DFT results

MgTi2Ir2CuAl2 (P-4m2) by r2SCAN -> main component V<sub>zz</sub> of the EFG tensor at Al -0.24 ×10²¹ V/m², asymmetry parameter of the electric field gradient at Al 0.47, Al quadrupolar coupling constant C<sub>Q</sub> (absolute value) 0.854 MHz, highest ν<sub>NQR</sub>(Al) 0.246 MHz
URu6P4 (P-6m2) by r2SCAN -> mean U Bader volume 18.1 Å^3, mean Ru Bader volume 14.1 Å^3, mean P Bader volume 12.8 Å^3
monoclinic C<sub>10</sub>H<sub>14</sub>CoN<sub>2</sub>O<sub>10</sub>P<sub>2</sub> (P2<sub>1</sub>/c) by r2SCAN+rVV10 -> number of electrons in occupied 2p states per N atom 2.2, mean energy of the filled nitrogen 2p states measured from the valence band edge -7.75 eV, number of electrons in occupied 1s states per H atom 0.5, mean energy of the filled hydrogen 1s states measured from the valence band edge -7.50 eV, number of electrons in occupied 3d states per Co atom 7.2, mean energy of the filled cobalt 3d states measured from the valence band edge -1.84 eV
monoclinic Rb<sub>4</sub>P<sub>2</sub>Se<sub>9</sub> (C2/c) by r2SCAN+rVV10 -> nearest-neighbour P–Se distance 2.16 Å, NN Se–Se separation 2.35 Å, nearest-neighbour Rb–Se distance 3.44 Å